First-principles data

Q: What does LC-ωPBE-D3(BJ)/SMD//B3LYP-D4 give for the oxidation of the Si–Ge bond in Si(OH)3-GeH3 (a cluster model of SiGe) by aqueous H2O2 in the presence of HF (extra explicit H2O: 3, etchant: 1 M and preassociated, oxidation: multistep) (remark: this method missed its lab check)?
A: The Gibbs energy of the reactant complex relative to the separated reactants (25 °C) is 11.7 kJ/mol, the Gibbs energy of the intermediate relative to the separated reactants (adduct, 25 °C) is 70.2 kJ/mol, the Gibbs energy of the second transition state relative to the separated reactants (Ge-O forms, Si-Ge breaks, O-O breaks and 3 H transfers, 25 °C) is 115.0 kJ/mol and the Gibbs energy of the product complex relative to the separated reactants (25 °C) is -471.7 kJ/mol.

Q: What does PBEsol give for Gd:HfO2 in the antipolar Pbca phase, 6.25 cation% Gd, with compensating V_O on 1.56% of O sites (Hf30Gd2O63 SQS supercell, one configuration, matched to the polar phase's (111) plane at +3% biaxial strain, own lowest-energy orientation) (remark: not checked against measurements)?
A: The energy relative to the polar Pca21 film is -4.5 meV per formula unit.

Q: What does r2SCAN+rVV10 give for SiH2Cl2 adsorbed on bare NiO(100) (coverage 0.73 per nm², intact) (remark: not checked against measurements; no Hubbard U)?
A: The adsorption energy (negative if bound) is -1.68 eV.

Q: What does binary-encounter-Bethe (BEB) theory on G0W0 levels//ωB97X-D3(BJ) give for gaseous GeBr4 (name: germanium tetrabromide) (remark: not checked against measurements)?
A: The electron-impact ionization rate coefficient (Maxwellian electrons, kT = 2 eV) is 5.3e-16 m³/s, the electron-impact ionization rate coefficient (Maxwellian electrons, kT = 3 eV) is 4.8e-15 m³/s, the electron-impact ionization rate coefficient (Maxwellian electrons, kT = 5 eV) is 3.2e-14 m³/s and the electron-impact ionization rate coefficient (Maxwellian electrons, kT = 10 eV) is 1.6e-13 m³/s.

Task: estimate the optB88-vdW on rev-vdW-DF2 geometries result for an ordered monolayer of C6H6O (R-OH → RO* + ½ H2, R = phenyl) on clean tantalum (110) surface (Γ = 4.35 molecules nm⁻², 2/cell) (remark: not checked against measurements; a ring has leant over, and binds through its carbons).
Answer: reaction energy per molecule (from the uncoated surface and the gas, negative if favourable) -2.68 eV

Task: estimate the DD-PBE0 on HSE06 geometries result for a complex of Ti on the Hf site and an O vacancy in HfO2 (No. 29) (charge -1, spin 1/2, on the O site with 4 Hf at a mean 2.18 Å, about C1 symmetry, nucleus: O with 1 Ti at 1.99 Å and 2 Hf at 2.06 to 2.10 Å, 1.99 Å from the atom with the most spin) (remark: the electron may be partly the host's own).
Answer: isotropic ¹⁷O hyperfine coupling a 4.30 MHz, axial ¹⁷O hyperfine coupling b (A∥ = a + 2b) -0.87 MHz, quadrupole coupling eQVzz/h of ¹⁷O 1.61 MHz and net spin on the atom (in its Voronoi cell) -0.001 electrons

Task: estimate the TASK on r2SCAN+rVV10 geometries result for the IrO2/o-Hf0.5Zr0.5O2/IrO2 stack in short circuit ((001)-oriented Pca2_1 film, O-terminated (100) electrodes) (8 cation planes thick, ordered alloy, rutile IrO2 strained to fit the film, abrupt single-domain model, polarization counted from cubic fluorite, with 1/2 O added for each outermost cation at its top interface, polarized toward the top interface) (remark: not checked against measurements; an electrode reconstructed; the reference film became distorted at an interface).
Answer: shift of the top interface's electron barrier from the stoichiometric interface's 2.87 eV

Task: estimate the r2SCAN+rVV10 result for Ni_5 on single-layer MoTe2 (lowest-energy geometry found, no chemical reaction with the support) (remark: this method missed its lab check; an atom lies within the surface; includes the cost of raising sunken adatoms to the surface; rests on an intact structure that is metastable against reacting with the surface).
Answer: binding energy per atom against isolated adatoms (positive if bound) -0.75 eV and energy to detach one atom as an isolated adatom -2.94 eV

Task: estimate the r²SCAN result for an O atom (bonded to 3 In and 1 Zn; 3.39 Å from the defect) at interstitial H (charge +1; as a hydroxyl; nearest metals In at 2.5 Å, In at 2.6 Å, In at 2.6 Å, In at 2.7 Å and Ga at 2.8 Å) in non-crystalline In–Ga–Zn oxide with [In]:[Ga]:[Zn] = 4:1:1 (remark: such values missed their lab check; a learned potential made the glass).
Answer: quadrupole coupling C_Q of ¹⁷O 1.69 MHz and field-gradient asymmetry η 0.54

Task: estimate the HSE06 on r2SCAN+rVV10 geometries result for tetragonal (P42/nmc) ZrO2 co-doped with 3.12 at.% Ge and 3.12 at.% Ce (cation basis) (fully relaxed, single Zr30GeCeO64 SQS) (remark: not checked against measurements).
Answer: highest filled level relative to the polar Pca21 phase's (aligned at the anions) -0.13 eV and lowest empty level relative to the polar Pca21 phase's (aligned at the anions) 0.09 eV

Task: estimate the HSE06 result for Co on Ti's site in rutile TiO2 (P42/mnm) (charge -2, spin 3/2, about D2h symmetry, nucleus: O with 3 Ti at 1.95 to 1.97 Å, 4.53 Å from the atom with the most spin, mean of 2 alike).
Answer: principal ¹⁷O hyperfine value (smallest in size) -0.04 MHz, principal ¹⁷O hyperfine value (middle in size) 0.05 MHz, principal ¹⁷O hyperfine value (largest in size) -0.54 MHz and core-polarization part of the isotropic ¹⁷O hyperfine coupling -0.01 MHz

Task: estimate the r²SCAN result for Ru substituting for Si at the coincidence interface of Si-terminated CoSi2(111) with Ti(0001) (most stable site, one solute atom per 0.86 nm², matched at 7:12 surface cells, rotated by 10.9°, Ti strained by -2.2% and -2.2%) (remark: an idealized interface, with no sites tried inside the Ti; the partner has distorted; a lower, rearranged form isn't counted; the host has moments that may be an artifact; the interface was relaxed in a higher electronic state).
Answer: shortest Ru-Ti distance from the solute 2.37 Å, shortest Ru-Co distance from the solute 2.43 Å, shortest Ru-Si distance from the solute 2.75 Å, Bader charge of the Ru solute -1.25 e, Hirshfeld magnetic moment of the Ru solute 0.04 μB and Voronoi volume of the Ru solute 12.9 Å³